## amorphous InGaZnO₄ generated with a cooling rate of 270 K/ps, O atom (bonded to 1 In and 3 Zn; 3.04 Å from the defect) at an O vacancy (charge 0; the missing O was bonded to 1 In, 2 Ga and 1 Zn; nearest metals In at 1.2 Å, Ga at 1.7 Å, Ga at 2.3 Å, Zn at 2.6 Å and In at 3.6 Å)
LAK on r2SCAN geometries results
remark: such values missed their lab check; a learned potential made the glass
¹⁷O NMR quadrupolar coupling parameter C_Q: -2.19 MHz